Calculated properties

Ag4Ca5Pt (P4/mmm, tetragonal) was studied in r²SCAN, where its interband part of Im ε(ω) at a photon energy of 3 eV equals 4.0 and its interband part of Im ε(ω) at a photon energy of 5 eV equals 3.4. Within r²SCAN, NbNiPtTa (P4mm, tetragonal) is found to have a Ta 5d PDOS per atom integrated over occupied states of 3.9, a Ta 5d-band center vs. EF (occupied states) of -2.96 eV, a Nb 4d PDOS per atom integrated over occupied states of 4.3, a Nb 4d-band center vs. EF (occupied states) of -2.65 eV, a Ni 3d PDOS per atom integrated over occupied states of 8.8 and a Ni 3d-band center vs. EF (occupied states) of -2.08 eV.